DFT results

Within ωB97X-D3(BJ), the first-order saddle point on the gas-phase ligand-exchange pathway from In(CH3)3 + BBr3 to In(CH3)2Br + BBr2CH3 (on the singlet potential energy surface) is found to have a magnitude of the imaginary frequency of 311 cm-1 and a total Hirshfeld charge on the first reactant's atoms of -0.05 e.